Computed values

Boltzmann equation in r²SCAN predicts that LaYO2Te in I4mm (temperature: 300, grain: 20) has an orientation-averaged phonon thermal conductivity at 300 K from r²SCAN Boltzmann transport calculations of 5.22 W/(m·K), a lattice thermal conductivity along the least conductive direction at 300 K (BTE, r2SCAN) of 2.45 W/(m·K), a κL anisotropy (max/min) at 300 K from the r²SCAN phonon BTE of 2.69, a r2SCAN BTE mode-averaged phonon linewidth normalized by frequency at 300 K of 1.89 %, a wave-like tunneling fraction of the lattice thermal conductivity at 300 K from the Boltzmann transport equation with r2SCAN of 2.44 % and an average lattice thermal conductivity at 300 K for a grain size of 20 nm (r2SCAN) of 3.1 W/(m·K).
Boltzmann equation in r²SCAN predicts that B1 AlN (temperature: 300, grain: 2) has an orientation-averaged phonon thermal conductivity at 300 K from r²SCAN Boltzmann transport calculations of 75.31 W/(m·K), a lattice thermal conductivity along the least conductive direction at 300 K (BTE, r2SCAN) of 75.31 W/(m·K), a κL anisotropy (max/min) at 300 K from the r²SCAN phonon BTE of 1.00, a r2SCAN BTE mode-averaged phonon linewidth normalized by frequency at 300 K of 0.81 %, a wave-like tunneling fraction of the lattice thermal conductivity at 300 K from the Boltzmann transport equation with r2SCAN of 0.81 % and an average lattice thermal conductivity at 300 K for a grain size of 2 nm (BTE, r2SCAN) of 5.62 W/(m·K). Measurements on AlN (phase not stated) find a thermal conductivity of 181 W/(m K) (ceramic, sintered with 8% YF3, yttrium aluminate second phase).
Boltzmann equation in r²SCAN+rVV10 gives ScAsO3 in R-3 (temperature: 300) an orientation-averaged phonon thermal conductivity at 300 K from r²SCAN Boltzmann transport calculations of 15.61 W/(m·K), a mean phonon Γ/ω (r2SCAN+vdW, 300 K) of 1.7 % and a wave-like tunneling fraction of the lattice thermal conductivity at 300 K from the Boltzmann transport equation with r2SCAN of 1.64 %.
Boltzmann equation in r²SCAN predicts that Sr3WO6 in P21/c (temperature: 300) has an orientation-averaged phonon thermal conductivity at 300 K from r²SCAN Boltzmann transport calculations of 1.46 W/(m·K), a lattice thermal conductivity along the least conductive direction at 300 K (BTE, r2SCAN) of 1.35 W/(m·K), a κL anisotropy (max/min) at 300 K from the r²SCAN phonon BTE of 1.16, a mode-averaged phonon linewidth normalized by frequency at 300 K with the r2SCAN meta-GGA of 4.3 % and a relative coherence contribution to the lattice thermal conductivity at 300 K (r2SCAN) of 37 %.
Boltzmann equation in r²SCAN predicts that AlCrP2O2N4 in Pmc21 (temperature: 300, grain: 20) (remark: without scattering by spins) has an orientation-averaged phonon thermal conductivity at 300 K from r²SCAN Boltzmann transport calculations of 58.48 W/(m·K), a lattice thermal conductivity along the least conductive direction at 300 K (BTE, r2SCAN) of 32.43 W/(m·K), a κL anisotropy (max/min) at 300 K from the r²SCAN phonon BTE of 2.69 and an average lattice thermal conductivity at 300 K for a grain size of 20 nm (r2SCAN) of 12.8 W/(m·K).
Boltzmann equation in r²SCAN predicts that ZnB2O4 in I-4 (temperature: 300) has an orientation-averaged phonon thermal conductivity at 300 K from r²SCAN Boltzmann transport calculations of 28.51 W/(m·K), a lattice thermal conductivity along the least conductive direction at 300 K (BTE, r2SCAN) of 28.22 W/(m·K), a κL anisotropy (max/min) at 300 K from the r²SCAN phonon BTE of 1.03, a r2SCAN BTE mode-averaged phonon linewidth normalized by frequency at 300 K of 0.98 % and a wave-like tunneling fraction of the lattice thermal conductivity at 300 K from the Boltzmann transport equation with r2SCAN of 0.77 %.
Boltzmann equation in r²SCAN predicts that Ba2SiSb4 in I-42d (temperature: 300) has an orientation-averaged phonon thermal conductivity at 300 K from r²SCAN Boltzmann transport calculations of 0.54 W/(m·K), a lattice thermal conductivity along the least conductive direction at 300 K (BTE, r2SCAN) of 0.54 W/(m·K), a κL anisotropy (max/min) at 300 K from the r²SCAN phonon BTE of 1.03, a r2SCAN BTE mode-averaged phonon linewidth normalized by frequency at 300 K of 3.38 % and a wave-like tunneling fraction of the lattice thermal conductivity at 300 K from the Boltzmann transport equation with r2SCAN of 24.59 %.
Boltzmann equation in r²SCAN+rVV10 gives PbSn2Te3 in Cmc21 (temperature: 300) an orientation-averaged phonon thermal conductivity at 300 K from r²SCAN Boltzmann transport calculations of 0.80 W/(m·K), a lattice thermal conductivity along the least conductive direction at 300 K (BTE, r2SCAN) of 0.50 W/(m·K), a κL anisotropy (max/min) at 300 K from the r²SCAN phonon BTE of 1.98, a r2SCAN BTE mode-averaged phonon linewidth normalized by frequency at 300 K of 3.14 % and a wave-like tunneling fraction of the lattice thermal conductivity at 300 K from the Boltzmann transport equation with r2SCAN of 17.44 %.